Relaxed structures from a DFT study of these cases:
- bulk polar (Pca21) Hf0.5Zr0.5O2; ordered alloy, stress-free
- bulk bcc Mo; stress-free
- a shorted capacitor of polar (Pca21) Hf0.5Zr0.5O2 (001) between Mo(110) electrodes; 8 cation planes thick, ordered alloy, bcc Mo strained to fit the film, abrupt single-domain model

They can include metastable forms, forms that only their symmetry keeps from distorting, and reference structures, such as a clean host or a free molecule. Many lattices were held, and may come from another functional. Learned potentials proposed many of the starting structures, and made any amorphous part.

A periodic stack of film and electrode (21 Hf, 55 Mo, 90 O, 6 Sr and 21 Zr atoms), relaxed in r2SCAN+rVV10 with its third lattice vector free:
193
Lattice="5.2453 0 0 0.0046 15.1053 0 -0.1906 -5.3817 32.3215" pbc="T T T"
Zr 2.571 2.534 0.033
Hf 5.124 4.987 0.086
O 0.78 1.593 0.565
O 3.398 5.962 0.634
O 3.398 11.011 0.643
O 0.768 11.63 0.713
O 3.454 0.944 0.756
O 0.817 6.605 0.799
O 1.433 3.957 1.121
O 4.068 3.582 1.22
O 4.029 8.569 1.154
O 1.39 9.068 1.173
O 4.03 13.605 1.19
O 1.385 14.109 1.192
Zr 2.821 -0.101 2.543
Hf 0.195 2.576 2.482
Zr 2.797 4.982 2.506
Hf 0.195 7.67 2.518
Zr 2.808 10.024 2.491
Hf 0.195 12.675 2.501
O 1.965 1.646 3.115
O 4.603 0.891 3.186
O 4.577 5.943 3.15
O 1.955 6.692 3.184
O 4.592 10.972 3.166
O 1.969 11.736 3.155
O 3.879 3.578 3.723
O 1.227 3.984 3.694
O 3.884 8.623 3.723
O 1.25 9.047 3.734
O 1.254 14.061 3.748
O 3.907 13.632 3.75
Hf 5.099 -0.097 5.046
Zr 2.476 2.602 5.026
Hf 5.091 4.946 5.013
Zr 2.473 7.648 5.045
Hf 5.092 9.984 5.031
Zr 2.473 12.672 5.056
O 3.31 0.855 5.631
O 3.32 5.897 5.634
O 3.316 10.93 5.647
O 0.688 1.642 5.655
O 0.682 6.678 5.659
O 0.685 11.714 5.669
O 1.39 3.998 6.248
O 1.385 -1.038 6.285
O 4.035 3.563 6.261
O 4.035 8.601 6.273
O 1.385 9.036 6.274
O 4.034 13.633 6.286
Hf 0.196 2.623 7.54
Zr 2.818 4.957 7.55
Hf 0.196 7.658 7.55
Zr 2.817 -0.08 7.571
Zr 2.818 9.99 7.568
Hf 0.197 12.693 7.563
O 4.621 0.869 8.143
O 1.991 1.69 8.118
O 4.617 5.905 8.144
O 1.991 6.724 8.121
O 1.994 11.759 8.132
O 4.62 10.939 8.156
O 1.263 -1.026 8.814
O 3.909 3.559 8.793
O 1.262 4.01 8.79
O 3.911 8.593 8.806
O 1.264 9.043 8.807
O 3.914 13.629 8.814
Hf 5.084 4.959 10.044
Hf 5.081 -0.077 10.061
Zr 2.462 2.597 10.059
Zr 2.461 7.632 10.07
Hf 5.085 9.992 10.059
Zr 2.463 12.668 10.079
O 3.254 0.8 10.561
O 0.627 1.712 10.582
O 3.259 5.835 10.56
O 0.629 6.745 10.588
O 3.259 10.87 10.571
O 0.629 11.781 10.595
O 4.005 3.55 11.333
O 1.356 4.03 11.33
O 4.005 8.583 11.347
O 1.356 9.065 11.345
O 3.999 -1.486 11.352
O 1.351 -1.004 11.35
Hf 0.219 2.644 12.544
Zr 2.833 -0.098 12.575
Zr 2.838 4.937 12.557
Hf 0.222 7.68 12.559
Zr 2.839 9.97 12.571
Hf 0.22 12.713 12.564
O 4.679 0.823 12.93
O 2.055 1.74 12.9
O 4.677 5.861 12.932
O 2.061 6.774 12.905
O 4.678 10.893 12.944
O 2.057 11.806 12.915
O 4.001 -1.517 13.917
O 1.348 -0.999 13.918
O 4.005 3.519 13.897
O 1.352 4.038 13.898
O 4.006 8.555 13.914
O 1.357 9.073 13.915
Hf 5.119 0.069 14.914
Zr 2.51 2.468 14.925
Hf 5.125 5.095 14.907
Zr 2.516 7.489 14.935
Hf 5.128 10.13 14.923
Zr 2.513 12.528 14.943
O 3.144 0.561 15.192
O 0.536 1.941 15.225
O 3.152 5.584 15.211
O 0.54 6.97 15.217
O 3.157 10.628 15.227
O 0.537 12.006 15.233
O 2.74 -2.296 16.929
O 0.1 -0.23 16.896
O 2.769 2.721 16.912
O 0.146 4.79 16.88
O 2.774 7.749 16.925
O 0.146 9.815 16.896
Sr 0.07 -2.557 17.598
Sr 2.698 0.049 17.585
Sr 0.073 2.469 17.591
Sr 2.699 5.063 17.591
Sr 0.078 7.491 17.591
Sr 2.703 10.094 17.597
Mo 2.325 -1.739 20.848
Mo 4.698 -0.334 20.838
Mo 3.247 7.879 20.821
Mo 0.384 9.281 20.842
Mo -0.067 -3.094 20.903
Mo 1.815 1.017 20.878
Mo 4.194 2.366 20.882
Mo 1.345 3.753 20.89
Mo 3.748 5.141 20.889
Mo 0.882 6.512 20.865
Mo 2.79 10.648 20.892
Mo 2.298 5.832 22.948
Mo 4.678 7.214 22.938
Mo 1.82 8.579 22.936
Mo 4.21 9.946 22.949
Mo 1.342 -3.771 22.969
Mo 3.719 -2.389 22.965
Mo 0.859 -1.03 22.974
Mo 3.252 0.331 22.966
Mo 0.384 1.7 22.968
Mo 2.771 3.074 22.975
Mo -0.089 4.446 22.955
Mo 0.872 6.507 25.134
Mo 3.254 7.891 25.128
Mo 0.397 9.272 25.136
Mo -0.093 -3.107 25.172
Mo 2.31 -1.724 25.159
Mo 4.7 -0.349 25.165
Mo 1.826 1.02 25.184
Mo 4.207 2.388 25.175
Mo 1.351 3.76 25.152
Mo 3.739 5.138 25.155
Mo 2.771 10.639 25.155
Mo 0.841 -1.072 27.347
Mo 2.287 5.809 27.304
Mo 4.711 7.2 27.309
Mo 1.833 8.56 27.306
Mo 1.335 -3.767 27.361
Mo 3.715 -2.45 27.382
Mo 3.222 0.306 27.371
Mo 0.395 1.748 27.394
Mo 2.762 3.093 27.382
Mo -0.108 4.449 27.382
Mo 4.186 9.948 27.351
Mo 1.925 0.951 29.397
Mo 3.707 5.223 29.441
Mo 3.222 7.768 29.355
Mo 0.486 9.307 29.362
Mo 4.743 -0.365 29.453
Mo 2.822 -4.59 29.592
Mo 5.025 -3.279 29.618
Mo 2.266 -1.866 29.558
Mo 4.191 2.267 29.615
Mo 1.37 3.936 29.564
Mo 0.786 6.495 29.554
O 1.147 -0.415 30.814
O 3.966 -1.677 30.943
O 3.201 3.785 30.921
O 0.465 2.952 31.13
O 0.544 8.085 31.06
O 3.133 8.916 31.095
Zr 2.254 2.261 32.295
Hf 4.883 4.603 32.305
Zr 2.243 7.322 32.302
Hf 4.877 9.59 32.275

A periodic stack of film and electrode (21 Hf, 55 Mo, 90 O, 6 Sr and 21 Zr atoms), relaxed in r2SCAN+rVV10 with its third lattice vector free:
193
Lattice="5.2453 0 0 0.0046 15.1053 0 0.5782 -1.1141 32.4057" pbc="T T T"
O 3.247 5.253 0.536
O 0.455 6.913 0.488
O 2.108 0.233 0.628
O 4.634 2.252 0.73
O 0.756 12.119 0.664
O 1.577 9.137 1.204
O 4.119 9.066 1.211
O 1.399 3.763 1.334
O 4.136 13.822 1.302
Hf 0.19 7.79 2.233
Zr 2.702 5.024 2.417
Zr 2.876 -0.054 2.493
Hf 0.203 2.628 2.529
Hf 0.14 12.64 2.481
Zr 2.782 9.9 2.578
O 4.544 6.056 3.122
O 1.917 6.755 3.067
O 4.534 0.921 3.241
O 1.903 1.645 3.179
O 4.532 11.024 3.242
O 1.955 11.702 3.161
O 3.868 3.612 3.527
O 1.256 14.091 3.547
O 1.244 4.043 3.807
O 3.872 8.616 3.78
O 1.22 9.039 3.764
O 3.897 13.648 3.805
Hf 5.059 5.057 4.872
Hf 5.111 -0.099 4.981
Zr 2.488 2.629 4.965
Zr 2.445 7.645 4.975
Hf 5.088 9.963 5.013
Zr 2.499 12.637 4.961
O 3.38 0.915 5.695
O 0.752 1.598 5.697
O 3.294 5.945 5.658
O 0.696 6.641 5.735
O 3.34 10.968 5.738
O 0.713 11.658 5.734
O 4.086 3.618 6.152
O 1.435 14.031 6.189
O 1.447 3.947 6.275
O 4.036 8.613 6.294
O 1.398 9.005 6.282
O 4.075 13.664 6.283
Zr 2.815 -0.062 7.494
Hf 0.19 2.636 7.461
Zr 2.795 4.965 7.486
Hf 0.183 7.651 7.534
Zr 2.799 9.983 7.541
Hf 0.191 12.68 7.507
O 4.576 0.932 8.216
O 1.933 1.64 8.202
O 4.563 5.97 8.239
O 1.944 6.672 8.229
O 4.558 11.014 8.291
O 1.933 11.681 8.269
O 3.865 3.596 8.737
O 1.217 3.99 8.779
O 3.869 8.637 8.824
O 1.227 9.014 8.816
O 3.868 13.67 8.786
O 1.231 14.047 8.761
Hf 5.095 -0.068 10.012
Zr 2.457 2.62 10.014
Hf 5.083 4.955 10.024
Zr 2.467 7.627 10.063
Hf 5.1 9.986 10.056
Zr 2.492 12.686 10.051
O 3.319 0.89 10.691
O 0.699 1.628 10.736
O 3.322 5.926 10.739
O 0.679 6.665 10.756
O 0.731 11.649 10.831
O 3.387 11.004 10.852
O 4.034 3.586 11.295
O 1.392 3.999 11.306
O 4.068 13.663 11.305
O 1.412 14.043 11.301
O 4.06 8.639 11.356
O 1.415 9.015 11.358
Zr 2.812 -0.018 12.535
Hf 5.436 2.642 12.549
Zr 2.809 4.948 12.579
Hf 5.436 7.634 12.587
Zr 2.816 9.971 12.599
Hf 5.443 12.697 12.565
O 4.627 0.892 13.183
O 1.974 1.701 13.187
O 4.588 5.931 13.248
O 1.975 6.718 13.21
O 1.937 11.691 13.276
O 4.475 11.124 13.624
O 3.884 3.559 13.844
O 3.921 13.698 13.808
O 1.283 14.034 13.825
O 1.232 4.018 13.855
O 3.902 8.64 13.893
O 1.253 9.036 13.914
Hf 5.074 -0.037 15.04
Zr 2.587 12.694 15.018
Zr 2.409 2.643 15.105
Hf 5.032 4.931 15.111
Zr 2.43 7.548 15.121
Hf 5.111 9.897 15.179
O 3.246 0.848 15.562
O 0.636 1.667 15.638
O 3.21 5.802 15.637
O 0.607 6.681 15.727
O 1.149 11.439 15.837
O 1.393 13.94 16.256
O 3.938 3.513 16.421
O 1.233 4.028 16.432
O 3.926 8.594 16.395
O 4.04 13.725 16.419
O 1.352 8.92 16.547
O 3.938 11.206 16.482
Hf 5.487 12.548 17.343
Zr 2.719 0.018 17.524
Hf 5.376 2.589 17.607
Zr 2.766 4.759 17.696
Hf 5.328 7.622 17.666
Zr 2.795 9.894 17.696
O 2.035 1.893 17.901
O 4.606 0.77 17.968
O 4.088 6.156 18.099
O 1.451 6.268 18.461
O 1.674 11.438 18.462
O 1.174 14.013 18.708
Mo 2.047 2.213 20.024
Mo 4.743 0.752 20.054
Mo 0.706 10.266 20.088
Mo 4.361 3.494 20.21
Mo 1.432 4.863 20.176
Mo 4.015 6.256 20.208
Mo 1.32 7.63 20.175
Mo 3.698 8.972 20.193
Mo 3.046 11.766 20.187
Mo 2.453 -0.633 20.324
Mo 5.298 13.092 20.318
Mo 1.077 0.093 22.33
Mo 3.468 1.439 22.308
Mo 0.624 2.78 22.289
Mo 2.987 4.171 22.315
Mo 5.409 5.56 22.316
Mo 2.55 6.924 22.316
Mo 4.959 8.302 22.34
Mo 2.076 9.69 22.318
Mo 4.476 11.032 22.332
Mo 1.587 12.386 22.35
Mo 3.967 13.795 22.359
Mo 2.528 -0.631 24.544
Mo 4.911 0.751 24.514
Mo 2.06 2.112 24.511
Mo 4.44 3.48 24.485
Mo 1.575 4.849 24.496
Mo 3.965 6.227 24.504
Mo 1.107 7.617 24.51
Mo 3.488 8.975 24.505
Mo 0.633 10.357 24.521
Mo 3.027 11.722 24.533
Mo 5.402 13.106 24.53
Mo 1.094 0.036 26.747
Mo 3.478 1.41 26.714
Mo 0.611 2.776 26.717
Mo 3.019 4.174 26.682
Mo 5.4 5.533 26.666
Mo 2.542 6.924 26.69
Mo 4.911 8.271 26.677
Mo 2.066 9.657 26.729
Mo 4.445 10.997 26.703
Mo 1.581 12.399 26.744
Mo 3.97 13.785 26.728
Mo 2.088 2.172 28.809
Mo 4.408 3.502 28.772
Mo 1.538 4.846 28.775
Mo 3.92 6.281 28.783
Mo 0.976 7.483 28.787
Mo 0.592 10.198 28.827
Mo 5.397 12.94 28.847
Mo 2.622 -0.588 28.938
Mo 4.97 0.691 28.883
Mo 3.458 8.987 28.935
Mo 3.027 11.769 28.867
O 1.432 0.759 30.197
O 2.304 10.28 30.163
O 1.828 13.031 30.173
Sr 0.675 3.705 32.03
Sr 0.851 8.987 31.966
Sr 3.178 11.909 32.014
Sr 5.776 -0.93 32.065
Sr 3.133 1.409 32.103
Sr 3.37 6.36 32.219
